DFT results

Hf4Au4BiSb3 in Fmm2 by r²SCAN+D3(BJ) => density 12.27 g/cm³, mean distance to the nearest neighbour 2.799 Å, lattice constant a 6.126 Å, lattice constant b 8.960 Å, lattice constant c 20.47 Å, mean distance from the Au site to its 9 nearest neighbours 2.893 Å